PdAu2Cu2Zn2 (C2/m)
functional: r2SCAN+SOC
remark: doubtful: it includes the strain energy of another functional's geometry
energy of formation: -0.2 eV per atom

ordered Hg0.5Zn0.5Te (I-42d)
functional: PET-OMat-S (machine-learned potential)
energy of formation: -0.3 eV per atom

La6SbBi5 (C2/m), (010) surface, 13.9 Å film
functional: HSE06 hybrid DFT
computed band gap: 0.0 eV

Au5Ag (P-1)
functional: r2SCAN meta-GGA
density of states within about 0.4 eV of the Fermi level: 0.255 states/eV per atom

IrNb (Pmma)
functional: HSE06 hybrid DFT
density of states within about 0.4 eV of the Fermi level: 0.680 states/eV per atom

PtIr3 (I4/mmm), (100)-oriented surface, 3.8 Å slab
functional: vdW-DF2
work function: 5.6 eV

TiZrSi, thin film exposing the (001) face, thickness t ≈ 7 Å (ordered-cell indices), V substitution at the outermost Zr sites
functional: MS-PBEl
remark: doubtful
work function: 4.0 eV

WMo3S6Te2 (P-6m2), neutral S vacancy (site 1 of 3), 36-atom cell
functional: r2SCAN+rVV10
mean outward shift of the defect site's first shell of neighbours: 0.028 Å
largest shift of a host atom: 0.114 Å

AgZrHf (I4mm)
functional: OFR2
density of states within about 0.2 eV of the Fermi level: 0.480 states/eV per atom
mean Fermi velocity: 4.302 10⁵ m/s

Be2SnSiAs4 (I-4), Bi substituting for As, 25% Bi
functional: QSGW
computed widest gap near the Fermi level: 0.779 eV
computed gap between filled and empty levels: 0.779 eV

Bi2Mg2KRb (P4mm), point defect V_Mg (q = 0), 24-atom simulation cell
functional: r2SCAN meta-GGA
mean outward shift of the defect site's first shell of neighbours: -0.003 Å
largest shift of a host atom: 0.146 Å

Zn4HgSe2Te3 (R3m), (11-20)-oriented surface, 6.3 Å slab
functional: HSE06 hybrid DFT
computed band gap: 2.3 eV